Ba6ScAl3O12 in Amm2, orthorhombic was studied in DFT-r2SCAN, where its average nearest-neighbor distance around Sc (CN = 5) equals 2.069 Å.